the HF2⁻ cleavage TS of the Ge-Si bond of the SiGe cluster model GeH2(SiH3)-SiH3 in aqueous solution (2 further explicit waters, etchant at 1 mol/L, direct path with no adduct; at this point: Ge-F forms, Ge-Si breaks and H transfer) was studied in ωB97M-V/SMD//B3LYP-D4, where its Wiberg bond order (WBO) of the germanium–silicon bond to the leaving group equals 0.14, its central Ge atomic charge (IAO) equals 0.63 e, its leaving Si atom charge (IAO) equals -0.02 e and its bond order (Wiberg) of the nascent Ge–F bond equals 0.50.
Within r2SCAN on r2SCAN+rVV10 geometries, the reaction Si-N + CH3OH → Si-OCH3 + H-N of one molecule with one Si-N bond in amorphous SiBCN (hydrogen content 8 at.%, cell composition Si28B24N54C8H10) (at one 1.79 Å bond picked as typical, with the attacked Si bonded to 4 N, and the leaving N to 3 Si at angles of 114° and 132° to the bond) (remark: the same calculation in r2SCAN+rVV10 missed its lab check on reaction energies; the glass is a bond-switching model; other bonds change too; this glass's gap and easiest reactions may be those of defects; the attacked bond doesn't fully break) is found to have a reaction energy relative to the gas-phase molecule and the pristine glass (negative = exothermic) of 2.16 eV.
Within r2SCAN with half a core hole, an O atom (of a hydroxyl; neighbours In at 2.15 Å (which has 5 O), Zn at 2.30 Å (5 O), In at 2.42 Å (5 O); H at 0.974 Å; 0.97 Å from the defect) at interstitial H (charge +1; as a hydroxyl; nearest metals Zn at 2.6 Å, In at 2.6 Å, In at 2.7 Å, Zn at 2.9 Å and Ga at 3.2 Å) in amorphous InGaZnO4 cooled from the melt at 270 K/ps (1 eV broadening, energy scale calibrated to ZnO's measured peak) (remark: not checked against measurements; a learned potential made the glass; includes a lasting rearrangement of the glass) is found to have an O K-edge σ_abs at peak 1 of 2 of 1.11 Mb and an absolute height of the 2nd of 2 peaks in the oxygen K-edge absorption spectrum of 1.16 Mb.
A surface Ru atom (bonded to 9 Ru, and to N of the adsorbate; 1.1 Å below the adsorbate-free surface's top heavy atom) beside intact adsorbed HNEt2 on Ru(0001), with a quarter layer of O in hcp hollows (2×2) (coverage 0.99 per nm²) was studied in r2SCAN on r2SCAN+rVV10 geometries, where its initial-state Bader charge of Ru (no core hole) equals 0.12 e and its final-state partial charge on Ru from Bader analysis, including the charge of the core hole equals -0.17 e.
An O atom (of a hydroxyl; neighbours Ga at 1.98 Å (which has 4 O), In at 2.17 Å (6 O); H at 0.978 Å; 0.98 Å from the defect) at interstitial H (charge -1; as a hydroxyl; nearest metals Ga at 2.4 Å, In at 2.5 Å, In at 2.8 Å, In at 3.0 Å and In at 3.6 Å) in a-In–Ga–Zn–O with cation ratio In:Ga:Zn = 3:2:1 was studied in r2SCAN ΔSCF (remark: a learned potential made the glass; it may ionize in a larger cell; metals trap two of the electrons, and in HSE06 such forms are almost never as stable as charge +1; without the cell's charged background, about 0.2 eV higher per unit of positive charge), where its O 1s core-level shift (CLS) from the mean O binding energy in the pristine film equals 2.04 eV.
Within HSE06-D3(BJ)//r2SCAN+rVV10, the etch step (*Ge)2Ge(OH)2 + H2O(g) → (*Ge)Ge(OH)3 + *GeH (H2O breaking the Ge-Ge back bond; once the site has reacted with 1 H2O) on hydrogen-passivated Ge(100)-2×1 surface with one hydrogen atom on each dimer atom (1.28 nm² cell) (remark: its k-points omit Γ, so the gap may be too wide) is found to have a calculated band gap of the thin slab before the reaction step, including surface states of 1.81 eV, a vacuum-referenced highest occupied eigenvalue of the slab prior to the step of -5.14 eV, a slab LUMO energy vs. vacuum before the reaction step of -3.34 eV, a calculated thin-slab band gap including surface states at the transition state of 1.72 eV and a calculated HOMO–LUMO gap of the thin slab with the reaction products adsorbed, including surface states of 1.86 eV.
The cadmium-cadmium pair (Cd_Ga–Cd_Ga) in gallium phosphide (charge -1, spin 1/2, about C2v symmetry, nucleus: P with 2 Ga at 2.30 Å and 2 Cd at 2.52 Å, with the most spin) was studied in HSE06 (remark: the isotropic part lacks core polarization), where its ³¹P HFC Axx (principal value of smallest magnitude) equals -55.6 MHz, its intermediate-magnitude principal value of the ³¹P hyperfine tensor equals -57.5 MHz and its ³¹P A-tensor principal component of greatest magnitude equals 333 MHz.
A Zn atom (neighbours O at 1.87, 1.90, 2.02 and 2.23 Å; nearest metal Zn at 2.86 Å; 2.55 Å from the defect) at an O vacancy (charge +2; the missing O was bonded to 1 In and 3 Zn; nearest metals Zn at 1.8 Å, In at 2.5 Å, Zn at 2.5 Å, Zn at 2.6 Å and In at 3.3 Å) in indium zinc oxide (amorphous, 1 In per 2 Zn) was studied in r2SCAN ΔSCF (remark: not checked against measurements; a learned potential made the glass; includes a lasting rearrangement of the glass; without the cell's charged background, about 0.2 eV higher per unit of positive charge), where its Zn 2p core-level shift (CLS) from the mean Zn binding energy in the pristine film equals 0.37 eV.